Q: What does r2SCAN+rVV10 with HSE06 band edges give for a Pr atom occupying a Sn lattice site in 1T-SnSe2 (optimal growth conditions for forming the defect)?
A: The ΔHf (EF = E_VBM + Eg/2) is 1.93 eV.

Q: What does HSE06 give for a Ni atom occupying a Mg lattice site in La2MgGeO6 (space group R-3)?
A: The ε(1−/2−) − Ev is 5.35 eV and the Ec − ε(1−/2−) is 0.64 eV.